First-principles data

Pt7V (100) surface (I4/mmm), 5.8 Å thick layer by hybrid DFT (HSE06) (remark: doubtful: it includes the strain energy of another functional's geometry) → surface energy σ 2.18 J/m2
NbGe (P213), (001) surface, 7.6 Å film by DFT-LDA → work function 4.35 eV